First-principles data

| crystal | symmetry | theory | longitudinal modulus, as AMSET was given it [GPa] |
|---|---|---|---|
| LiGe3SbTe5 | R3m, No. 160 | strained cells' stresses (r2SCAN+rVV10) | 66 |